Computed values

Task: estimate the DFT-PBEsol result for the (100) surface of AlBP2 (Pmn21) (8.6 Å film).
Answer: ionization potential 5.30 eV

Task: estimate the rVV10 result for an ultrathin sheet of PbCdI4 (No. 12) (1 layer).
Answer: ionization potential 6.27 eV

Task: estimate the r²SCAN+rVV10 result for a nanosheet of NiS$_2$ (P2$_1$/c) (4 ML).
Answer: ionization potential 4.98 eV

Task: estimate the DFT-r2SCAN result for the (001) surface plane of Ba$_7$Sb$_4$O (C2/m) (9.7 Å thick).
Answer: ionization potential 2.80 eV